FeMn2KO6 in C2/m, temperature: 300 / Boltzmann equation in PET-OMat, on a structure that the potential relaxed and DFT didn't / phonon ⟨Γ/ω⟩ at 300 K (MLIP, BTE): 0.98 % / relative coherence contribution to the lattice thermal conductivity at 300 K (BTE, machine-learned potential): 1.48 % / 4ph share of the total scattering rate of heat-carrying phonons at 300 K (phonon BTE with an ML potential): 5.9 % / phonon MFP at 50% of cumulative κL at 300 K from the Boltzmann transport equation with an MLIP: 26.9 nm
SnCdCuCs4Sb in Pmma, temperature: 300 / Boltzmann equation in PET-MAD, on a structure that the potential relaxed and DFT didn't / phonon ⟨Γ/ω⟩ at 300 K (MLIP, BTE): 5.27 %
InCs3As2 in Pbca, temperature: 300 / Boltzmann equation in PET-MAD, on a structure that the potential relaxed and DFT didn't / phonon ⟨Γ/ω⟩ at 300 K (MLIP, BTE): 17.80 %
TlGeTeCl in Pmn21, temperature: 300 / Boltzmann equation in PET-MAD, on a structure that the potential relaxed and DFT didn't / phonon ⟨Γ/ω⟩ at 300 K (MLIP, BTE): 8.66 %
K3Ni2O4 in Cmcm, temperature: 300 / Boltzmann equation in PET-OMat, on a structure that the potential relaxed and DFT didn't / phonon ⟨Γ/ω⟩ at 300 K (MLIP, BTE): 2.87 % / relative coherence contribution to the lattice thermal conductivity at 300 K (BTE, machine-learned potential): 15.46 % / 4ph share of the total scattering rate of heat-carrying phonons at 300 K (phonon BTE with an ML potential): 10.6 % / phonon MFP at 50% of cumulative κL at 300 K from the Boltzmann transport equation with an MLIP: 6.6 nm
cesium thorate in Cmc21, temperature: 300 / Boltzmann equation in PET-MAD, on a structure that the potential relaxed and DFT didn't / phonon ⟨Γ/ω⟩ at 300 K (MLIP, BTE): 9.42 %
AuZnAgSiTe4 in I-4, temperature: 300 / Boltzmann equation in PET-MAD, on a structure that the potential relaxed and DFT didn't / phonon ⟨Γ/ω⟩ at 300 K (MLIP, BTE): 12.65 %
MgNa6Br6Cl2 in Fm-3m, temperature: 300 / Boltzmann equation in PET-MAD, on a structure that the potential relaxed and DFT didn't / phonon ⟨Γ/ω⟩ at 300 K (MLIP, BTE): 8.93 %
NiCo2As2O8 in Cmce, temperature: 300 / Boltzmann equation in PET-OMat, on a structure that the potential relaxed and DFT didn't / phonon ⟨Γ/ω⟩ at 300 K (MLIP, BTE): 1.95 % / relative coherence contribution to the lattice thermal conductivity at 300 K (BTE, machine-learned potential): 6.08 % / 4ph share of the total scattering rate of heat-carrying phonons at 300 K (phonon BTE with an ML potential): 4.0 % / phonon MFP at 50% of cumulative κL at 300 K from the Boltzmann transport equation with an MLIP: 37.8 nm
VTa2O6 in P42/mnm, temperature: 300, grain: 50 / Boltzmann equation in PET-OMat, on a structure that the potential relaxed and DFT didn't / phonon ⟨Γ/ω⟩ at 300 K (MLIP, BTE): 2.48 % / relative coherence contribution to the lattice thermal conductivity at 300 K (BTE, machine-learned potential): 5.98 % / 4ph share of the total scattering rate of heat-carrying phonons at 300 K (phonon BTE with an ML potential): 11.0 % / phonon MFP at 50% of cumulative κL at 300 K from the Boltzmann transport equation with an MLIP: 29.7 nm
HgCs2GeTe2Se2 in C2/c, temperature: 300 / Boltzmann equation in PET-MAD, on a structure that the potential relaxed and DFT didn't / phonon ⟨Γ/ω⟩ at 300 K (MLIP, BTE): 18.80 %
CrFeO3 in R3c, temperature: 300 / Boltzmann equation in PET-OMat, on a structure that the potential relaxed and DFT didn't / phonon ⟨Γ/ω⟩ at 300 K (MLIP, BTE): 1.05 % / relative coherence contribution to the lattice thermal conductivity at 300 K (BTE, machine-learned potential): 1.50 % / 4ph share of the total scattering rate of heat-carrying phonons at 300 K (phonon BTE with an ML potential): 3.4 % / phonon MFP at 50% of cumulative κL at 300 K from the Boltzmann transport equation with an MLIP: 57.5 nm
SnMgCs2Te4 in C2/c, temperature: 300 / Boltzmann equation in PET-MAD, on a structure that the potential relaxed and DFT didn't / phonon ⟨Γ/ω⟩ at 300 K (MLIP, BTE): 8.57 %
VMg3O4 in Pm-3m, temperature: 300 / Boltzmann equation in PET-OMat, on a structure that the potential relaxed and DFT didn't / phonon ⟨Γ/ω⟩ at 300 K (MLIP, BTE): 1.04 % / relative coherence contribution to the lattice thermal conductivity at 300 K (BTE, machine-learned potential): 2.07 % / 4ph share of the total scattering rate of heat-carrying phonons at 300 K (phonon BTE with an ML potential): 9.9 % / phonon MFP at 50% of cumulative κL at 300 K from the Boltzmann transport equation with an MLIP: 43.5 nm
CsCuTeI6 in P1, temperature: 300 / Boltzmann equation in PET-MAD, on a structure that the potential relaxed and DFT didn't / phonon ⟨Γ/ω⟩ at 300 K (MLIP, BTE): 12.54 %
Tl3SbS3 in R3m, temperature: 300 / Boltzmann equation in PET-MAD, on a structure that the potential relaxed and DFT didn't / phonon ⟨Γ/ω⟩ at 300 K (MLIP, BTE): 10.65 %
SrKI3 in R3c, temperature: 300 / Boltzmann equation in PET-MAD, on a structure that the potential relaxed and DFT didn't / phonon ⟨Γ/ω⟩ at 300 K (MLIP, BTE): 7.30 %
V4SrO9 in P4/n, temperature: 300 / Boltzmann equation in PET-OMat, on a structure that the potential relaxed and DFT didn't / phonon ⟨Γ/ω⟩ at 300 K (MLIP, BTE): 1.45 % / relative coherence contribution to the lattice thermal conductivity at 300 K (BTE, machine-learned potential): 6.85 % / 4ph share of the total scattering rate of heat-carrying phonons at 300 K (phonon BTE with an ML potential): 7.7 % / phonon MFP at 50% of cumulative κL at 300 K from the Boltzmann transport equation with an MLIP: 28.9 nm
ScCuPbSe3 in Pnma, temperature: 300 / Boltzmann equation in PET-MAD, on a structure that the potential relaxed and DFT didn't / phonon ⟨Γ/ω⟩ at 300 K (MLIP, BTE): 8.96 %
TlInSe2 in I4/mcm, temperature: 300 / Boltzmann equation in PET-MAD, on a structure that the potential relaxed and DFT didn't / phonon ⟨Γ/ω⟩ at 300 K (MLIP, BTE): 22.44 %
CuRb3O2 in P41212, temperature: 300 / Boltzmann equation in PET-MAD, on a structure that the potential relaxed and DFT didn't / phonon ⟨Γ/ω⟩ at 300 K (MLIP, BTE): 20.39 %
Dy2Ba3Ag2O5Se2 in P42/mnm, temperature: 300 / Boltzmann equation in PET-OMat, on a structure that the potential relaxed and DFT didn't / phonon ⟨Γ/ω⟩ at 300 K (MLIP, BTE): 14.80 %
potassium orthovanadate in Pnma, temperature: 300 / Boltzmann equation in PET-MAD, on a structure that the potential relaxed and DFT didn't / phonon ⟨Γ/ω⟩ at 300 K (MLIP, BTE): 12.98 %
InCdTeI in R3m, temperature: 300 / Boltzmann equation in PET-OMat, on a structure that the potential relaxed and DFT didn't / phonon ⟨Γ/ω⟩ at 300 K (MLIP, BTE): 9.00 %